DFT results

[DFT (r2SCAN)] ordered Sc0.2Al0.8N (Cm, #8), oxygen dopant on a nitrogen site (site 4 of 5), on 1 of 15 sublattice sites: total spin magnetic moment of the cell = 1 μ_B, largest single-site spin moment (m_max) = 0.128 μ_B
[DFT (r2SCAN)] As3BGa3N(010) (Cm, #8), d_slab = 9.1 Å: surface energy per unit area = 0.28 J/m2
[DFT (PBEsol)] Ga5NP3As (R3m), (11-20) surface, 5.6 Å film: ionisation energy = 5.22 eV
[r2SCAN+SOC] N2TeU2(101) (I4/mmm, #139), d_slab = 7.3 Å: E_vac − EF = 2.42 eV
[hybrid DFT (HSE06)] NRhZr3(110) (Cmcm, #63), d_slab = 12.5 Å (remark: doubtful: it includes the strain energy of another functional's geometry): surface energy per unit area = 2.12 J/m2
[DFT (PBEsol)] SrMnPdAs2 (I-4m2), (100) surface, 4.2 Å film: largest single-site spin moment (m_max) = 3.231 μ_B
[MACE-MPA-0 (machine-learned potential)] Ca2CuO3 (dicalcium cuprate) (Immm, #71), lithium dopant on a copper site, on 1 of 5 sublattice sites: substitutional energy = -1.71 eV
[AM05] Sc10In3Sb3 (P-62m), neutral In vacancy, 32-atom cell, from the pure elements (remark: doubtful: it includes the strain energy of another functional's geometry): ΔEf = 2.75 eV
[PET-OMat-S (machine-learned potential)] Se5Sr4Y (I4/m, #87), neutral strontium interstitial, pure-element reservoirs, 30-atom supercell: ΔEf = 4.65 eV
[PBEsol+DMFT] CoFeP4 (P2/m, #10), carbon dopant on a phosphorus site (next to 2 Co, 1 Fe and 1 P), on 1 of 16 sublattice sites: maximum long-time d-shell magnetic moment in the paramagnetic phase = 0.217 μ_B, largest instantaneous d-shell magnetic moment = 1.593 μ_B
[PET-OMat-S (machine-learned potential)] Fe7Ga (I4/mmm, #139), neutral vacant iron site (site 3 of 3), 32-site supercell, μ_Ga at the Ga-rich limit: ΔEf = 1.46 eV
[DFT (PBEsol)] triclinic CaGe2O5, hafnium dopant on a calcium site, on 1 of 4 sublattice sites: calculated max. energy gap near EF = 1.684 eV, calculated HOMO-LUMO energy gap ΔEHL = 1.684 eV
[hybrid DFT (HSE06)] Cd2Pt3Y2Zn (Cm, #8): DOS near EF (about ±0.4 eV) = 0.386 states/eV per atom
[HISS] Al4IrNiRh2(10-10) (R-3m, #166), d_slab = 3.6 Å: calculated band gap Eg = 0.00 eV
[DFT (PBEsol)] Al2Co2IrPtTi2 (P-4m2, #115), neutral antisite cobalt on the aluminum sublattice, 32-atom host supercell: DOS near EF (about ±0.4 eV) = 0.693 states/eV per atom, spin polarisation near the Fermi level = -0.29 %, total spin magnetic moment of the cell = 8.95 μ_B, largest single-site spin moment (m_max) = 1.396 μ_B
[TASK] AuLaS2 (Pc, #7), arsenic dopant on a sulfur site (next to 2 Au), on 1 of 16 sublattice sites (remark: doubtful): calculated max. energy gap near EF = 1.362 eV